Q: What does vdW-DF-cx give for ThCo$_2$Si (No. 63)?
A: The magnetic moment per atom is 0.00 μB/atom.